Simulation summary

Crystal & System & Theory & Remark & Quadrupole coupling C_Q of ⁶⁷Zn [MHz] & Field-gradient asymmetry η \\
\hline
a-InGaZnO$_{4}$ (low density, 5.24 g/cc) & Zn atom (bonded to 4 O; 3.45 Å from the defect) at interstitial H (charge -1; as H on metal; nearest metals In at 1.9 Å, In at 2.1 Å, Ga at 3.1 Å, Ga at 3.1 Å and Zn at 3.4 Å) & DFT (r2SCAN) & such values missed their lab check; a learned potential made the glass; usually not the lowest form at this charge & -25.1 & 0.56 \\